{"formula": "electron-impact ion-pair formation from gas-phase LuCl2 giving LuCl⁺ and Cl⁻", "xc": "ωB97M-V//ωB97X-D3(BJ)", "remark": "not checked against measurements", "thermodynamic energy threshold E_thr at 0 K [eV]": 7.98}
{"formula": "cubic diamond (carbon)", "case": "substitutional Cl atom, charge -2, spin 1/2, about Cs symmetry, nucleus: C with 4 C at 1.53 to 1.54 Å, 3.73 Å from the atom with the most spin, mean of 2 alike", "xc": "r2SCAN on HSE06 geometries", "remark": "in a test radical the isotropic part was over 25% off the all-electron value", "carbon-13 contact hyperfine coupling [MHz]": 18.8, "b(¹³C) (where A∥ = a + 2b) [MHz]": 1.17}
{"formula": "elemental silicon-I", "case": "substitutional Tl atom, charge -1, defect conc. 1E20 cm-3, w/o free-carrier scattering", "xc": "HSE06 (partly with r2SCAN force constants) + T-matrix and Boltzmann transport", "remark": "the same calculation in r2SCAN missed its lab check on dopants that give free carriers", "average inverse relaxation time for phonon-defect scattering at 1 THz (force-constant change ΔK only) [ns⁻¹]": 0.027, "average inverse relaxation time for phonon-defect scattering at 1.5 THz (force-constant change ΔK only) [ns⁻¹]": 0.14, "average inverse relaxation time for phonon-defect scattering at 2 THz (force-constant change ΔK only) [ns⁻¹]": 0.51, "average inverse relaxation time for phonon-defect scattering at 3 THz (force-constant change ΔK only) [ns⁻¹]": 10, "average inverse relaxation time for phonon-defect scattering at 4 THz (force-constant change ΔK only) [ns⁻¹]": 110, "average inverse relaxation time for phonon-defect scattering at 6 THz (force-constant change ΔK only) [ns⁻¹]": 60}
{"formula": "t-ZrO2:Ca (P42/nmc) with 3.12% Ca on the cation sublattice and 1.56% charge-compensating V_O on the O sublattice", "case": "in-plane lattice fixed to the polar phase's (111) plane at 0% biaxial strain, most stable orientation of this phase, one Zr31CaO63 special quasirandom structure", "xc": "HSE06 on r2SCAN+rVV10 geometries", "remark": "the same calculation in r2SCAN+rVV10 missed its lab check", "energy referenced to the polar Pca21 film [meV per formula unit]": 20.9}
{"formula": "Pt", "sg": "Fm-3m", "case": "Ir on Pt's site", "xc": "RPBE", "remark": "the same calculation in PBEsol missed its lab check", "trace of the relaxation volume tensor [Å3]": -1.3, "formation energy sensitivity to equibiaxial tensile strain in the (111) plane, ∂E_form/∂ε [meV/%]": 14, "formation energy change per unit tensile strain under [100] uniaxial stress [meV/%]": 3}
{"formula": "amorphous Si28B24N54C8H10 cell representing SiBCN with 8 at.% H", "case": "one H2O molecule, transition-state structure in one cell's limiting constriction, whose centre lies 2.17 Å from the nearest atom of the undistorted network, shortest contact 2.06 Å from guest O to host H", "xc": "r2SCAN+rVV10", "remark": "the glass is a bond-switching model; for the intact gas, which may also react with the glass; what the saddle joins is unconfirmed; the barrier is only a lower bound for its path", "harmonic vibrational frequency of the guest's 7th highest mode with the glass atoms frozen [1/cm]": 260, "harmonic vibrational frequency of the guest's 8th highest mode with the glass atoms frozen [1/cm]": 220}
{"formula": "LaF3(0001) surface", "case": "reaction La* + 3 F* + CH3SH(g) → La vacancy + LaF2(SCH3)(g) + HF(g) at a top La atom (originally bonded to 9 F), surface area of 1.33 nm² per cell", "xc": "HSE06-D3(BJ)//r2SCAN+rVV10", "remark": "r2SCAN+rVV10 missed its lab check on which materials etch", "overall reaction energy, normalised to the number of atoms removed [eV]": 6.74}
{"formula": "antipolar Pbca phase of ZrO2 with 12.5% Ti substitution on the cation sublattice", "case": "0 GPa, Zr28Ti4O64 quasirandom supercell, single configuration", "xc": "DFT (PBEsol)", "remark": "not checked against measurements", "total energy difference with respect to the polar Pca2_1 polymorph [meV per formula unit]": -5.8}
{"formula": "CH4/Ru(10-11)", "xc": "rev-vdW-DF2", "remark": "this method missed its lab check on binding energies", "harmonic Gibbs free energy of adsorption at 10 Pa and 200 °C [eV]": 0.67, "harmonic Gibbs free energy of adsorption at 10 Pa and 300 °C [eV]": 0.84, "harmonic Gibbs free energy of adsorption at 10 Pa and 400 °C [eV]": 1.00}
{"formula": "ZnInGaO4 (IGZO)", "sg": "R3m", "case": "In-site Pt, orientationally averaged, ordered configuration, 1×10²⁰ cm⁻³ defects in the +1 charge state, without scattering by free carriers", "xc": "r2SCAN + T-matrix and Boltzmann transport", "remark": "this method missed its lab check on dopants that give free carriers; the defect's scattering is probably a little low; the real, disordered material conducts heat much less well", "lattice thermal conductivity at 300 K with a boundary scattering length of 20 nm [W m⁻¹ K⁻¹]": 5.38, "lattice thermal conductivity at 300 K with a boundary scattering length of 100 nm [W m⁻¹ K⁻¹]": 9.44, "lattice thermal conductivity at 300 K with a boundary scattering length of 1000 nm [W m⁻¹ K⁻¹]": 15.9}
{"formula": "the gas-phase dissociation RhCp(CO)(OH2)⁺ → RhCp(CO)⁺ + H2O", "xc": "ωB97M-V//ωB97X-D3(BJ)", "remark": "not checked against measurements", "dissociation energy D_0 [eV]": 1.26}
{"formula": "hydroxylated (-111) face of monoclinic-phase ZrO2 with bridge-bonded OH at an areal density of 4.5 nm⁻²", "case": "band of the bend of OH bonded to two Zr (the lower in wavenumber of 2 such; 2 modes per cell) at the reacting site before the step O-H* + HfCl4 → O-HfCl3* + HCl, in-plane cell area of 1.3 nm²", "xc": "rev-vdW-DF2", "remark": "such values missed their lab check in r2SCAN+rVV10", "intensity-weighted mean harmonic frequency [1/cm]": 699}
{"formula": "hydroxylated (0001) surface of α-Al2O3 at a bridging OH coverage of 15.3 nm⁻²", "case": "band of the O-H stretch of weakly hydrogen-bonded OH bonded to two Al (mixed with the O-H stretch of hydrogen-bonded OH bonded to two Al; one mode per cell) at the reacting site after the step O-H* + SiMe3Cl → O-SiMe3* + HCl, in-plane cell area of 1.4 nm²", "xc": "DFT (PBEsol)", "remark": "not checked against measurements; the product may have lower forms", "I_IR per cell (E ⊥ surface) [km/mol]": 59}
{"formula": "amorphous oxide of In and Zn in the atomic ratio 1:3", "case": "O atom (neighbours Zn at 1.94 Å (which has 4 O), Zn at 1.96 Å (4 O), Zn at 1.99 Å (5 O), Zn at 2.32 Å (5 O)), sample 4, generated by quenching, no defect introduced, smeared by 1 eV, energy axis anchored to the peak position measured for ZnO", "xc": "LAK with a full core hole on r2SCAN geometries", "remark": "such values missed their lab check; a learned potential made the glass", "O K-edge XANES onset energy at σ = 0.25 Mb [eV]": 531.60, "centre of gravity of the oxygen K-edge X-ray absorption spectrum over 528–548 eV [eV]": 538.49, "X-ray absorption peak energy E_p (O K edge, 1st of 2 peaks) [eV]": 534.0, "absorption peak position E_peak at the O K edge (peak 2 of 2) [eV]": 543.0}
{"formula": "Cu (copper)", "sg": "Fm-3m", "case": "vacancy-mediated jump of one Cr solute atom into an adjacent vacant Cu site, hop length 2.53 Å, hop vector (0, 0.5, 0.5) in units of the lattice vectors a, b, c", "xc": "r2SCAN + a wind-force scattering model", "remark": "this method missed its lab check", "electron-wind coefficient K = Z*_wind ρ for current along the jump (negative for a push along the electron flow) [μΩ-cm]": -130}
{"formula": "gaseous ZnF", "case": "name: zinc monofluoride", "xc": "binary-encounter-Bethe (BEB) theory on Hartree-Fock orbitals with an ωB97M-V threshold", "remark": "not checked against measurements", "Maxwellian EII rate coefficient at kT_e = 2 eV [m³/s]": 1.1e-16, "Maxwellian EII rate coefficient at kT_e = 3 eV [m³/s]": 8.1e-16, "Maxwellian EII rate coefficient at kT_e = 5 eV [m³/s]": 4.8e-15, "Maxwellian EII rate coefficient at kT_e = 10 eV [m³/s]": 2.4e-14}